First-principles data

| Formula | Space group | System | Functional | Remark | Result |
|---|---|---|---|---|---|
| Y2IrSi2 | C2/m | (010) surface, ending in Y2IrSi2 over Y2IrSi2 | r2SCAN meta-GGA | - | surface energy 1.82 J/m² |
| (100) Mg₂V₃O₈ surface | C2/m | Mg termination above 2 O, from the bulk band edges | HSE06 hybrid DFT | - | ionization potential 5.30 eV |
| ZrO₂ (zirconia) | Pca2₁ | Liᵢ, at the chemical potential limit most favorable to the defect | r2SCAN with HSE06 band edges | further charges may be stable | formation energy with Fermi level at valence band top (charge +1) -2.81 eV; formation energy with Fermi level at valence band top (charge 0) 1.98 eV |
| ZnAl₂Te₄ (zinc aluminum telluride) | I4̄ | Si_Al, Wyckoff 2c, x = 0, y = 0.5, z = 0.25 | r2SCAN+rVV10 with HSE06 band edges | - | unpaired electrons (charge +1) 0.00; unpaired electrons (charge 0) 1; unpaired electrons (charge -1) 0.00 |
| CaSi2B2O8 | P-1 | (001) surface, ending in O over 2 O | r2SCAN meta-GGA | - | outer atoms move out from slab middle (O) -1.07 Å |
| rhombohedral lanthanum ferrite | R3̄c | - | r2SCAN+U | - | nearest neighbours (Fe–O) 2.00 Å; nearest neighbours (La–O) 2.41 Å |
| (100) CuBS₂ surface | P2₁ | S termination above Cu | r2SCAN meta-GGA | - | surface energy 0.19 J/m² |
| (111) Sr₃PdIrO₆ surface | C2/c | Sr termination above Sr and 2 O | r2SCAN meta-GGA | - | moment within spheres of topmost atoms (Ir) 0.45 μB |
| zinc blende cadmium sulfide | - | Ag_Cd | r2SCAN with HSE06 band edges | further charges may be stable | unpaired electrons (charge 0) 1; unpaired electrons (charge -1) 0.00 |
| Sr₃Al₂P₄ | C2/c | O_P, Wyck. 8f, x/a = 0.16, y/b = 0.08, z/c = 0.58 | r2SCAN with HSE06 band edges | - | unpaired electrons (charge +1) 0.00; unpaired electrons (charge 0) 1; unpaired electrons (charge -1) 0.00 |
| AlAs (aluminum arsenide) | - | Vac_Al-C_As associate | HSE06 hybrid DFT | C_As–v_Al can rearrange into a lower defect | net spin moment (charge -3) 1 μB |
| CaF2-type cobalt disilicide | - | single chromium impurity atom | r2SCAN meta-GGA | it replaces Si | heat of solution at saturation 0.98 eV; change of volume 0.4 Å³ per solute atom |